crystal & symmetry & system & functional & calculated band gap of the junction's crystal, with spin-orbit coupling [eV] \\
\hline
Ga$_{2}$PbO$_{4}$ & Ama2, No. 40 & - & HSE06 with spin-orbit coupling, on the junction's k-mesh & 4.52 \\
Sr$_{2}$SbH & P4/nmm, No. 129 & - & HSE06 with spin-orbit coupling, on the junction's k-mesh & 1.32 \\
Sr2AlSbO6 & I4/m & donors: 5, acceptors: 5, bias: 0.3 & HSE06 with spin-orbit coupling, on the junction's k-mesh & 4.27 \\
stishovite (silica) & - & - & HSE06 with spin-orbit coupling, on the junction's k-mesh & 7.66 \\
AlSiP & R3m, No. 160 & - & HSE06 with spin-orbit coupling, on the junction's k-mesh & 1.73 \\
ordered MgSn$_{0.5}$Ge$_{0.5}$N$_{2}$ & Pmn2$_{1}$, No. 31 & plane: (1 0 0), donors: 10, acceptors: 10, bias: 0.6, permittivity: 11.7 & HSE06 with spin-orbit coupling, on the junction's k-mesh & 2.73 \\
SnBeP$_{2}$ & I$\bar{4}$2d, No. 122 & - & HSE06 with spin-orbit coupling, on the junction's k-mesh & 1.58 \\
In$_{2}$TeSe$_{4}$ & I4/m, No. 87 & - & HSE06 with spin-orbit coupling, on the junction's k-mesh & 2.04 \\
GaCdCuS$_{3}$ & Cm, No. 8 & - & HSE06 with spin-orbit coupling, on the junction's k-mesh & 1.46 \\
In$_{2}$CuSe$_{3}$I & Cm, No. 8 & - & HSE06 with spin-orbit coupling, on the junction's k-mesh & 1.18 \\